* Mg2Cd2ZnSe5 in Imm2: PBEsol formation energy from the elements -0.83 eV atom⁻¹
* Mg4Hg2S5Se in P3m1: PBEsol direction-averaged hole mass m<sub>h</sub> (harmonic mean) 0.218 m_0